First-principles data

Within HSE06 hybrid DFT, threefold vacancy in HfO2 at Δμ(O) = −2 eV is found to have a trap depth of the first electron of 2.10 eV, a defect relaxation energy for the first captured electron of 1.28 eV, a U value of the defect of 0.515 eV and a binding energy of 0.000 eV.